1. elementary step Al(CH3)2* + * → Al(CH3)* + CH3* on Ru(10-11): harmonic transition-state theory on RPBE//rev-vdW-DF2 200 °C forward rate constant, log10(k/s⁻¹) 12.4, 300 °C forward rate constant, log10(k/s⁻¹) 12.4, 400 °C forward rate constant, log10(k/s⁻¹) 12.4, log10(k_rev/s⁻¹) at 300 °C, per site at unit coverages 6.1
2. bond scission of adsorbed Al(CH3)F that gives Al(CH3)* and F* on molybdenum (111): harmonic transition-state theory on rev-vdW-DF2 (remark: this method missed its lab check on barriers) 200 °C forward rate constant, log10(k/s⁻¹) 7.0, 300 °C forward rate constant, log10(k/s⁻¹) 8.0, 400 °C forward rate constant, log10(k/s⁻¹) 8.8, log10(k_rev/s⁻¹) at 300 °C, per site at unit coverages 10.6